compound	symmetry	case	functional	remark	result
PdAgO<sub>2</sub>	C2/m	-	TPSSh	-	theoretical widest band gap in the vicinity of the Fermi level 0.973 eV; theoretical HOMO-LUMO gap 0.973 eV
Cu<sub>4</sub>Al	P2<sub>1</sub>3	-	optB88-vdW	-	mean density of states in a window of roughly ±0.4 eV centred on E<sub>F</sub> 0.298 states/eV per atom
NaCl-type tin selenide	-	Sn-site Ta (TaSn), 1 out of 16	r2SCAN+rVV10	doubtful: the moment doesn't fit the electron count, so bands are partly filled on this k-mesh	total magnetization of the cell 2.098 Bohr magnetons; largest atomic spin magnetic moment 1.246 Bohr magnetons
Y<sub>5</sub>RuCu<sub>4</sub>	-	film, in (110) orientation,, thickness ~7 Å, Pd replacing the outermost Cu atoms	PBEsol	-	mean density of states in a window of roughly ±0.2 eV centred on E<sub>F</sub> 0.719 states/eV per atom
Ga<sub>3</sub>AlP<sub>2</sub>As<sub>2</sub>	Fmm2	neutral As-on-P antisite (AsP), 32-atom supercell	PBEsol	-	theoretical widest band gap in the vicinity of the Fermi level 1.141 eV; theoretical HOMO-LUMO gap 1.141 eV
KCuTe	-	film, in (11-20) orientation,, ≈11-Å-thick layer with the outermost K substituted by Cs, indices in the ordered crystal's lattice basis	vdW-DF-cx	-	ionization energy 3.4 eV
(11-20)-oriented Na<sub>2</sub>ZrTeO<sub>6</sub> surface	R-3	5.5 Å thick film	HSE06	-	theoretical energy band gap 4.2 eV
Pd<sub>8</sub>PtTe<sub>6</sub>	Pm	middle dopant–dopant configuration	HSE06	-	mean density of states in a window of roughly ±0.4 eV centred on E<sub>F</sub> 0.423 states/eV per atom
SrMg<sub>5</sub>	P4/mmm	neutral missing Sr atom (VSr), 54-atom cell, Mg-rich growth conditions	PET-MAD-S 1.6 (machine-learned potential)	-	defect formation energy 1.3 eV
MnBiAsO5	P-1	Cr substituting for Mn, 1 in 4	PBEsol	doubtful: it includes the strain energy of another functional's geometry	substitutional energy 0.3 eV
RhCoZnAl	F-43m	-	PBEsol	-	formation energy per atom -0.5 eV/atom
Ta3Cr	Fm-3m	-	PBEsol	-	cell volume per atom 16 Å³ per atom
(100)-oriented Ti<sub>2</sub>Nb<sub>3</sub>Ru<sub>5</sub> surface	C2/m	19.4 Å thick film	HSE06	-	theoretical energy band gap 0.0 eV
V<sub>2</sub>GaC	R3m	-	r2SCAN	-	cell volume per atom 12 Å³ per atom
PdFeCu3Ni2	P1	-	r2SCAN	-	cell volume per atom 12 Å³ per atom
FeCuIr<sub>4</sub>Al<sub>8</sub>	Pmmm	-	OFR2	doubtful: it includes the strain energy of another functional's geometry	formation energy per atom -0.6 eV/atom
MgMnF4	C2/c	(001) surface, 5.5 Å film	HISS	-	largest atomic spin magnetic moment 4.451 Bohr magnetons
(110)-oriented CaMgAu<sub>2</sub> surface	P4/mmm	12.1 Å thick film	HISS+SOC	doubtful: it includes the strain energy of another functional's geometry	γ<sub>surf</sub> 0.7 J/m²
B7P4AsSb2	Cm	neutral P vacancy (site 2 of 4), 28-atom cell	HSE06	doubtful: the cell, or its vacuum, may be too small for this result	theoretical widest band gap in the vicinity of the Fermi level 0.400 eV
Y<sub>3</sub>IrPd<sub>2</sub>Al<sub>3</sub>	P31m	-	SCAN+rVV10	-	mean density of states in a window of roughly ±0.4 eV centred on E<sub>F</sub> 0.676 states/eV per atom
CaTl3	Pm-3m	(111) surface, 11.0 Å film	LDA	doubtful	mean density of states in a window of roughly ±0.2 eV centred on E<sub>F</sub> 0.762 states/eV per atom
BiSF	Pnma	2D form, N = 2 layers	HISS+SOC	-	m<sub>e</sub>* 0.60 mₑ
TaSn4Se10	P-3m1	Te substituting for Se (site 2 of 5), 1 in 30	LDA	doubtful: it includes the strain energy of another functional's geometry	substitutional energy 0.6 eV
Mg2GeO4	Fd-3m	Bi substituting for Ge, 1 in 8	PBEsol	-	total magnetization of the cell 1 Bohr magnetons; largest atomic spin magnetic moment 0.169 Bohr magnetons
V<sub>3</sub>Nb<sub>2</sub>Cr<sub>2</sub>	C2/m	-	MACE-MPA-0 (machine-learned potential)	-	Debye temperature from elastic constants 329.2 K
MgCd<sub>3</sub>Te<sub>4</sub>	Pm	Cd-site In (InCd) (site 3 of 3), 1 out of 12	TM	doubtful: the moment doesn't fit the electron count, so bands are partly filled on this k-mesh	total magnetization of the cell 0.750 Bohr magnetons; largest atomic spin magnetic moment 0.174 Bohr magnetons
(100)-oriented BaMgS<sub>2</sub> surface	Pnma	3.6 Å thick film	HISS+SOC	-	electron affinity χ 2.0 eV
Hf<sub>5</sub>Ge<sub>3</sub>	P6<sub>3</sub>/mcm	Ge-site vanadium, 1 out of 12	PBEsol	doubtful	substitutional energy 2.7 eV
Zr2Ta3WC6	P-3m1	-	PBEsol	-	mean density of states in a window of roughly ±0.4 eV centred on E<sub>F</sub> 0.312 states/eV per atom
(10-10)-oriented Hf<sub>6</sub>VAs<sub>2</sub> surface	P-62m	6.4 Å thick film	r2SCAN	-	average nearest-neighbor distance 2.733 Å; film thickness measured between the outermost atomic centers 4.688 Å; minimum atomic pair distance r<sub>min</sub> 2.664 Å
NbTeSeI<sub>2</sub>	C2/m	2D form, N = 2 layers	HSE06+D3	-	ionization energy 5.3 eV
(101)-oriented VSn<sub>2</sub> surface	I4/mcm	4.1 Å thick film	r2SCAN	-	average nearest-neighbor distance 2.460 Å; film thickness measured between the outermost atomic centers 2.431 Å; minimum atomic pair distance r<sub>min</sub> 2.058 Å